hydroxylated wz-ZnO(10-10) surface bearing 3.0 terminal and 3.0 bridging OH plus 3.0 H2O per nm², reaction O-H* + AlCl3 → O-AlCl2* + HCl (first ligand exchange), 1.34 nm² slab cell by HSE06-D3(BJ)//r²SCAN+rVV10 (remark: r2SCAN+rVV10 missed its lab check on barriers; other bonds change too) -> activation energy from an intermediate 0.91 eV, saddle-point energy relative to the separated reactants -2.13 eV, reverse activation barrier with an intermediate as starting state 0.90 eV, overall barrier height, largest energy difference between any state and a later, higher one, counting desorption 1.16 eV